r²SCAN on HSE06 geometries predicts that a substitutional Y impurity at the In site in bixbyite In₂O₃ (charge +1, spin 1/2, on the In site with 6 O at a mean 2.19 Å, about C2 symmetry, nucleus: In with 6 O at 2.15 to 2.18 Å, 2.15 Å from the atom with the most spin) (remark: the isotropic part lacks core polarization) has an isotropic ¹¹⁵In hyperfine coupling a of -195 MHz and an axial ¹¹⁵In hyperfine coupling b (A∥ = a + 2b) of -4.94 MHz. PBEsol on HSE06 geometries gives a substitutional Fe impurity at the Ga site in InGaZnO₄ [P2/m, #10] (Ga and Zn ordered in rows, charge +1, spin 2, about Cs symmetry, nucleus: In with 6 O at 2.13 to 2.33 Å, 3.66 Å from the atom with the most spin, mean of 2 alike) (remark: the isotropic part lacks core polarization) an isotropic ¹¹⁵In hyperfine coupling a of 2.46 MHz and an axial ¹¹⁵In hyperfine coupling b (A∥ = a + 2b) of 1.00 MHz.